Simulation summary

Q: What does r²SCAN give for H on O's site in ZnInGaO4 (R3m) (ordered model, (1 Ga + 3 Zn)-coordinated O site, charge +1)?
A: The H–Zn distance to the 2 nearest Zn neighbors is 1.90 angstrom, the H–Zn stretching force constant for the 2 nearest Zn neighbors is 0.0 eV/Å², the H–Zn distance (3rd nearest Zn atom) is 1.92 angstrom, the H–Zn stretching force constant for the 3rd nearest Zn atom is -0.2 eV/Å², the nearest-neighbor H–Ga distance is 2.69 angstrom and the H–Ga stretching force constant for the nearest Ga atom is -0.5 eV/Å².